HSEsol predicts that Tl4CdCl6 (Im-3m, cubic) has a net moment of 0.00 μB per atom.
r²SCAN+rVV10 gives SrNi6C2 (Fd-3m, cubic) a density of 6.66 g/cm³, an energy above competing phases of 91 meV/atom, a cohesive energy of 5.20 eV/atom and a states at Fermi level of 0.40 per eV per atom.
r2SCAN predicts that Ti5WSi4 (P4/mnc, tetragonal) (non-spin-polarized) has a density of 5.98 g/cm³, a cohesive energy of 5.77 eV/atom and a states at Fermi level of 0.51 per eV per atom.
r²SCAN+rVV10 predicts that Na2Ca(OH)2S·6H2O (P4mm, tetragonal) has a computed least direct gap of 3.21 eV.